First-principles data

Compound  Space group  System  Theory  Remark  Result
intermetallic NbMo  Pm-3m  (110) slab  r2SCAN  -  adsorption energy of H2O by r2SCAN -0.60 eV; adsorption energy of NH3 by r2SCAN -0.88 eV; adsorption energy of H2O less that of NH3 by r2SCAN 0.279 eV
AsS2  C2  -  optB86b-vdW  -  barrier to sliding 4.09 meV/Å²; barrier to sliding, at the harder gap if there are two 4.09 meV/Å²
intermetallic ScW24Mo7  Fm-3m  -  r2SCAN  -  magnetic moment 0.00 μB/atom
Pb8Zr4Ti3SiO24  I4mm  (001) slab  r2SCAN  may be polar  surface energy 0.99 J/m2